Calculated properties

Compound  Case  Theory  Remark  Reaction threshold energy from thermochemistry at 0 K [eV]
the gas-phase dissociative electron attachment e⁻ + MoO2H → Mo(O)H + O⁻  -  ωB97M-V//ωB97X-D3(BJ)  not checked against measurements; unsure, as CCSD(T) disagrees  4.81
gas-phase dissociative electron attachment e⁻ + Ir(iPr-amd)(CO)2 → Ir(iPr-amd)(CO)⁻ + CO  iPr-amd: N,N'-diisopropylacetamidinato  r2SCAN-D4//ωB97X-D3(BJ)  not checked against measurements  1.81
the gas-phase dissociative electron attachment e⁻ + SiMe2(vinyl) → SiMe(vinyl)⁻ + CH3  -  ωB97M-V//ωB97X-D3(BJ)  not checked against measurements  1.89
gas-phase dissociative ionization e⁻ + AlMe2(NEtMe) → AlMe2⁺ + NEtMe + 2 e⁻  -  B2GP-PLYP-D3(BJ)//ωB97X-D3(BJ)  not checked against measurements  10.15
the gas-phase ion-pair formation e⁻ + MoF3Cl2 → MoF3Cl⁺ + Cl⁻ + e⁻  -  CCSD(T)//ωB97X-D3(BJ)  not checked against measurements; some of this molecule's thresholds have a large triples correction  8.24
the gas-phase dissociative ionization e⁻ + Si(nBu)F2 → SiF2⁺ + nBu + 2 e⁻  -  PBE0-D3(BJ)//ωB97X-D3(BJ)  not checked against measurements  12.40
Cl⁻ formation from gaseous AlClBr by electron-induced ion-pair dissociation, leaving AlBr⁺  -  B2GP-PLYP-D3(BJ)//ωB97X-D3(BJ)  not checked against measurements  8.45
gas-phase ion-pair formation e⁻ + SiMe(OH) → Si(OH)⁺ + CH3⁻ + e⁻  -  r2SCAN-D4//ωB97X-D3(BJ)  not checked against measurements  9.87
gas-phase dissociative ionization e⁻ + Hf(CH2tBu)Cl3 → HfCl3⁺ + CH2tBu + 2 e⁻  -  PBE0-D3(BJ)//ωB97X-D3(BJ)  not checked against measurements  10.94
gas-phase dissociative electron attachment e⁻ + MeOCH2CH2OMe → CH3OCH2CH2O + CH3⁻  parent molecule: 1,2-dimethoxyethane  PBE0-D3(BJ)//ωB97X-D3(BJ)  not checked against measurements  3.40
dissociative electron attachment to gas-phase TaCl5 yielding Cl⁻ and TaCl4  -  PBE0-D3(BJ)//ωB97X-D3(BJ)  not checked against measurements  0.12
Cl⁻ formation from gaseous SF2Cl by electron-induced ion-pair dissociation, leaving SF2⁺  -  r2SCAN-D4//ωB97X-D3(BJ)  not checked against measurements  7.79
gas-phase dissociative electron attachment e⁻ + Se(OMe)2 → Se(OMe)⁻ + OCH3  -  PBE0-D3(BJ)//ωB97X-D3(BJ)  not checked against measurements  0.51
process e⁻ + C3H8 → C2H5 + CH3⁻ (dissociative attachment, gas phase)  parent molecule: propane  r2SCAN-D4//ωB97X-D3(BJ)  not checked against measurements  3.50
gas-phase dissociative ionization e⁻ + ZnMe(dmp) → ZnMe + dmp⁺ (rearranged) + 2 e⁻  dmp: 3-dimethylaminopropyl  ωB97M-V//ωB97X-D3(BJ)  not checked against measurements  8.28
ionizing collision of an electron with a free TiCl(NH3) molecule producing Ti(NH3) + Cl⁺ + 2e  -  ωB97M-V//ωB97X-D3(BJ)  not checked against measurements; a ground state's spin is unsure  17.72
the gas-phase ion-pair formation e⁻ + PMe2(NHtBu) → PMe(NHtBu)⁺ + CH3⁻ + e⁻  -  B2GP-PLYP-D3(BJ)//ωB97X-D3(BJ)  not checked against measurements  9.01
the gas-phase dissociative electron attachment e⁻ + MoO(OMe) → MoO + OCH3⁻  -  B2GP-PLYP-D3(BJ)//ωB97X-D3(BJ)  not checked against measurements  3.15
gas-phase reaction e + Co(OH) → Co⁺ + OH + 2e  -  ωB97M-V//ωB97X-D3(BJ)  not checked against measurements; spin-contaminated  11.01
ionizing collision of an electron with a free MoH2Cl3 molecule producing MoHCl3 + H⁺ + 2e  -  ωB97M-V//ωB97X-D3(BJ)  not checked against measurements  15.32
the gas-phase dissociative ionization e⁻ + AsH2(NHMe) → AsH(NHMe)⁺ + H + 2 e⁻  -  PBE0-D3(BJ)//ωB97X-D3(BJ)  not checked against measurements  9.86
gas-phase EI fragmentation pathway WF2(NH2) + e⁻ → [WF2]⁺ + NH2 + 2e⁻  -  B2GP-PLYP-D3(BJ)//ωB97X-D3(BJ)  not checked against measurements; a ground state's spin is unsure  12.42
ionizing collision of an electron with a free CFClI2 molecule producing CClI2 + F⁺ + 2e  -  ωB97M-V//ωB97X-D3(BJ)  -  21.80
the gas-phase ion-pair formation e⁻ + RuHCl2 → RuHCl⁺ + Cl⁻ + e⁻  -  PBE0-D3(BJ)//ωB97X-D3(BJ)  not checked against measurements  8.80